DFT results

We ran transition-state theory on HSE06-D3(BJ)//r2SCAN+rVV10 on the reaction In(CH3)2* → InCH3* + CH3* (decomposition of an adsorbed fragment; the group's CH3 moves to a surface Ga atom that is three or more bonds from its site, and its In atom bonds to a surface Ga atom that is bonded to its site) at two bonded surface atoms (Ga-CH3 and Sb-In(CH3)2) on otherwise clean GaSb(110) (1.58 nm² cell) (remark: r2SCAN+rVV10 missed its lab check on barriers; its electronic state is in doubt; the surface rearranged as it relaxed) and found that its log10 of k in 1/s for the activated step at a temperature of 400 °C is 1.5, its log10 of k in 1/s for the activated step at a temperature of 550 °C is 3.8 and its log10 of k in 1/s for the activated step at a temperature of 700 °C is 5.3.
We ran r2SCAN+rVV10//rev-vdW-DF2 on the reaction Sc(MeCp)* + H* → Sc* + MeCpH* on Sc/Si-terminated ScSi(010) (axes c < a < b) (MeCpH: 1-methylcyclopentadiene) (remark: the same calculation in rev-vdW-DF2 missed its lab check; the saddle is only one stage's, and another may be higher; a lower path, on which other bonds change too, may exist; DFT didn't follow the whole path) and found that its ΔE‡ from the separately adsorbed reactants is 2.79 eV.
We ran r2SCAN+rVV10 on ZB Al0.67Sc0.33N:Zn,O (4.17% of cations replaced by Zn, 4.17% of anions by O) (relaxed lattice parameters and positions (zero stress), one Al30Sc16Zn2N46O2 SQS, no configurational averaging) and found that its effective CN of N is 3.8, its average bond length lav of N is 1.950 Å, its effective CN of O is 3.3 and its average bond length lav of O is 1.973 Å.
When the band of the symmetric Ti-Cl stretch of Cl bonded to Ru and Ti (mixed with the Ru-Cl stretch of Cl bonded to Ru and Ti; one mode per cell) at the reacting site before the step TiCl3* → TiCl2* + Cl* (earlier: TiCl4 dissociates at its bond to Cl) on adsorbate-free Ru(0001) (cell covering 1.0 square nanometres) is calculated with GGA-PBEsol, the bond length averaged over the stretching bonds is 2.309 Å.
When the SiH3N(CH3)2* → SiH2N(CH3)2* + H* elementary reaction on Si-terminated MnP-type RhSi ((011) facet, axes b < a < c) with an Cl precoverage of 7.6 per nm² (1.58 nm² of surface per periodic cell) is calculated with harmonic transition-state theory on RPBE//rev-vdW-DF2 (remark: the layer rearranges into a higher form than its reference, and a lower one may exist; may be too fast, as any rise to the separated fragments isn't counted; the reactant is unbound in this method, so this means little), the decadic logarithm of the forward rate coefficient in s⁻¹ at 200 °C is 13.0, the decadic logarithm of the forward rate coefficient in s⁻¹ at 300 °C is 13.0 and the decadic logarithm of the forward rate coefficient in s⁻¹ at 400 °C is 13.1.
We ran r²SCAN on a Ga atom (bonded to 4 O; to 5 O without the defect; 2.77 Å from the defect) at interstitial H (charge -1; as a hydroxyl; nearest metals In at 2.6 Å, Ga at 2.6 Å, In at 2.7 Å, Ga at 2.8 Å and In at 2.8 Å) in amorphous In-Ga-Zn oxide (In:Ga:Zn = 2:3:1) (remark: such values missed their lab check; a learned potential made the glass; metals trap two of the electrons, and in HSE06 such forms are almost never as stable as charge +1; includes a lasting rearrangement of the glass) and found that its nuclear quadrupole coupling constant C_Q of ⁷¹Ga is 26.0 MHz and its EFG asymmetry parameter η is 0.63.
When the reaction 6 AlH3(N(CH3)3)(g) + PtF6(g) → Pt(s) + 6 AlF(g) + 6 N(CH3)3(g) + 9 H2(g) is calculated with r2SCAN+rVV10//rev-vdW-DF2 (remark: this method missed its lab check, putting depositions too far uphill), the reaction energy from total electronic energies is -5.86 eV, the Gibbs free energy of reaction at 200 °C and 1 bar partial pressure of each gas is -15.36 eV, the Gibbs free energy of reaction at 300 °C and 1 bar partial pressure of each gas is -17.20 eV and the Gibbs free energy of reaction at 400 °C and 1 bar partial pressure of each gas is -19.04 eV.
When a V_Si-4H complex near the Si2N2O/Si(001) interface (depth in Si = 3.5 Å, relative to interface 1) is calculated with r²SCAN (remark: one site in one model; shallow levels aren't counted), the thermodynamically stable charge state across the entire band gap of Si is 0.00 e.
We ran r²SCAN on a Zn atom (bonded to 4 O; 3.24 Å from the defect) at an O vacancy (charge +2; the missing O was bonded to 2 In and 2 Zn; nearest metals Zn at 2.2 Å, In at 2.5 Å, In at 2.6 Å, Zn at 2.7 Å and Zn at 3.1 Å) in amorphous In-Zn oxide (In:Zn = 1:2) (remark: not checked against measurements; a learned potential made the glass; without the cell's charged background, about 0.2 eV higher per unit of positive charge; with the core hole its sign may differ) and found that its Zn 1s binding energy shift without final-state effects, relative to the Zn average in the defect-free film is 0.14 eV and its initial-state zinc 1s core-electron binding energy minus that of the same atom without the defect is 0.10 eV.
We ran r²SCAN on a Zn atom (bonded to 4 O; 3.92 Å from the defect) at an O vacancy holding two H (charge 0; as two H on metals; the missing O was bonded to 1 Ga and 3 Zn; nearest metals Zn at 1.7 Å, Zn at 2.0 Å, Ga at 2.3 Å, Zn at 2.9 Å and Ga at 3.2 Å) in amorphous InGaZnO_x (In/Ga/Zn molar ratio 1/3/2) (remark: such values missed their lab check; a learned potential made the glass) and found that its ⁶⁷Zn NMR quadrupolar coupling parameter C_Q is 31.8 MHz and its EFG asymmetry parameter η is 0.26.
When the saddle point for the gas-phase Co(CH2CHCH2)(CO)3 + TiCl4 → CoCl(CO)3 + Ti(CH2CHCH2)Cl3 ligand-exchange reaction (step 2 of the 2-step path with 2S+1 = 1) is calculated with ωB97X-D3(BJ), the absolute frequency of the imaginary mode is 38 cm⁻¹ and the total Hirshfeld charge of the reactant 1 fragment is 0.29 e.
We ran HSE06 on r2SCAN+rVV10 geometries on t-Hf0.75Zr0.25O2:Al (P42/nmc) with 6.25% Al on the cation sublattice and 1.56% charge-compensating V_O on the O sublattice (relaxed lattice parameters and positions (zero stress), one Hf23Zr7Al2O63 SQS, no configurational averaging) (remark: not checked against measurements; the tetragonal cell is distorted, and is tetragonal only on average) and found that its highest occupied electronic level measured from that of the polar Pca2_1 structure, with energies lined up at the anions is -0.04 eV and its conduction band edge relative to that of the polar Pca21 phase, with levels aligned at the anions is 0.50 eV.
We ran harmonic transition-state theory on optB88-vdW//rev-vdW-DF2 on the reaction Al(CH3)2ClI* → Al(CH3)2Cl* + I* on Al/Cu-terminated η2-CuAl(001) (axes b < c < a) (remark: the same calculation in rev-vdW-DF2 missed its lab check on barriers) and found that its decadic logarithm of the forward rate coefficient in s⁻¹ at 200 °C is 8.0, its decadic logarithm of the forward rate coefficient in s⁻¹ at 300 °C is 8.8, its decadic logarithm of the forward rate coefficient in s⁻¹ at 400 °C is 9.4 and its base-10 logarithm of the per-site reverse rate constant in s⁻¹ at 300 °C and unit coverages is 6.6.
We ran r2SCAN+rVV10 on two adjacent substitutional O atoms on Se sites within the same Se layer of suspended single-layer 2H-MoSe2 (remark: not checked against measurements) and found that its formation energy for charge state q = 0, with μ_Se from solid Se and the other species referenced to O2 gas is -3.03 eV.
We ran BEEF-vdW on rev-vdW-DF2 geometries on an ordered monolayer of the thiol C8H18S (R-SH → RS* + ½ H2, R = octyl) on bare Al(111) substrate (1-molecule cell, 3.63 molecules/nm²) (remark: not checked against measurements; a thicker slab binds a little more weakly) and found that its SAM formation energy per molecule vs the unfunctionalized surface and gas-phase precursor (negative if exothermic) is -1.60 eV.
When an O atom (neighbours Ga at 1.92 Å (which has 4 O), In at 2.16 Å (4 O), In at 2.37 Å (6 O), Zn at 2.37 Å (4 O); 2.19 Å from the defect) at an O vacancy (charge +2; the missing O was bonded to 1 In and 2 Ga; nearest metals Ga at 1.9 Å, Ga at 2.0 Å, In at 2.6 Å, In at 3.0 Å and Zn at 3.5 Å) in InGaZnO4 (amorphous, low density, 5.24 g/cm³) is calculated with r2SCAN with half a core hole (remark: such values missed their lab check; a learned potential made the glass), the O K-edge XANES onset shift (same atom, with defect minus without) is 0.49 eV and the ΔE_centroid (O K-edge XAS, relative to the same atom without the defect) is -0.38 eV.
When NbBr5 on Si-terminated NbSi2(10-12) with a preadsorbed N(CH3)2 density of 3.3 × 10¹⁴ cm⁻² (1.53 nm² of surface per periodic cell) is calculated with optB88-vdW//rev-vdW-DF2 (remark: the same calculation in rev-vdW-DF2 missed its lab check on clean surfaces; the layer rearranges into a higher form than its reference, and a lower one may exist; it may split as it lands; the search may have missed a lower arrangement of the layer), the chemisorption or physisorption energy (negative if bound) is -1.58 eV.
We ran harmonic transition-state theory on RPBE//rev-vdW-DF2 on dissociation of adsorbed Rh(C2H4)2(acac) into adsorbed Rh(C2H4)2 and adsorbed acetylacetonate on the (100) surface of Rh (acac: acetylacetonate) (remark: DFT didn't follow the whole path) and found that its decadic logarithm of the forward rate coefficient in s⁻¹ at 200 °C is 8.6, its decadic logarithm of the forward rate coefficient in s⁻¹ at 300 °C is 9.5, its decadic logarithm of the forward rate coefficient in s⁻¹ at 400 °C is 10.2, its base-10 logarithm of the per-site reverse rate constant in s⁻¹ at 300 °C and unit coverages is -0.2 and its log10 of the reactive sticking probability at 300 °C is -9.4.
We ran ωB97M-V//r2SCAN+rVV10 on the ligand transfer F* + AlCl(CH3)2 → Cl* + AlF(CH3)2, which hands Cl to the added Zn atom (originally bonded to 5 F) on ZnF2(110) with one added ZnF2 unit (1.65 nm² cell) (remark: r2SCAN+rVV10 missed its lab check on barriers; a higher saddle may lie on the way) and found that its activation energy from the adsorbed state is 0.31 eV, its transition-state energy relative to the separated reactants is -2.06 eV and its backward barrier from the adsorbed product state is 0.37 eV.
When an O atom (bonded to 3 In; 3.54 Å from the defect) at an O vacancy with one H 2.0 Å away (charge -1; as H on metal; the missing O was bonded to 3 In and 1 Zn; the metals nearest to the vacant site are Zn at 1.5 Å, In at 2.0 Å, In at 2.3 Å, In at 2.8 Å and In at 3.0 Å) in a-InZnO (In:Zn = 1:1) is calculated with r²SCAN (remark: not checked against measurements; a learned potential made the glass; it may ionize in a larger cell; metals trap two of the electrons, and in HSE06 such forms are almost never as stable as charge +1; without the cell's charged background, about 0.2 eV higher per unit of positive charge; with the core hole its sign may differ), the O 1s binding energy shift without final-state effects, relative to the O average in the defect-free film is -0.21 eV and the initial-state oxygen 1s core-electron binding energy minus that of the same atom without the defect is 0.03 eV.
When Cd on Ga's site in beta-Ga2O3 (space group C2/m) (in its lowest form at each charge) is calculated with r²SCAN (remark: not checked against measurements), the lowest diagonal component of the elastic dipole tensor in its principal axes, for charge state -1 and a Fermi level at the valence band edge (positive if it swells the crystal) is 11.6 eV, the elastic dipole tensor, middle principal component, q = -1, EF at VBM, positive if the defect expands the lattice is 12.6 eV and the maximum principal elastic dipole, charge -1, EF − E_VBM = 0 (positive for expansion) is 15.3 eV.
We ran r2SCAN on r2SCAN+rVV10 geometries on the reaction Se-Se + CH3OH → Se-OCH3 + H-Se of one molecule with one Se-Se bond in amorphous GeSe2 (lowest found in a search over such bonds) (remark: barely checked against measurements; a learned potential made the glass; probably about 0.2 eV too low, to judge by coupled cluster on molecules; a higher saddle may lie on the way) and found that its TS energy (relative to the isolated molecule and bare glass) is 1.68 eV.
We ran r2SCAN ΔSCF on r2SCAN+rVV10 geometries on a surface Ti atom (bonded to H and 7 Si, and to Si of the adsorbate; level with the adsorbate-free surface's top heavy atom) beside intact adsorbed SiH2(NHtBu)2 on bare (001) surface of C54-TiSi2 (0.64 nm⁻² coverage) (remark: its lab check passed, but had no case like this; the thin slab distorts; the surface is metastable, as it has a lower form; at best metastable, as a reacted form is lower) and found that its Ti 2p3/2 CLS relative to the substrate component is 0.49 eV, its initial-state component of the Ti 2p3/2 binding energy shift with respect to the substrate line is 0.84 eV and its final-state (screening) contribution to the Ti 2p3/2 binding energy shift from the substrate line is -0.35 eV.
When an antiparallel CdCl2/ZrSe2 heterobilayer (CdCl2 on top) at the midpoint between the AbC AcB and AbC BaC stackings (stacking written from the bottom layer up, anion sites capitalized, lattice mismatch fully accommodated by strain) is calculated with rev-vdW-DF2 (remark: not checked against measurements), the electrostatic potential step Δφ across the slab (vacuum above minus below) is 58.4 mV.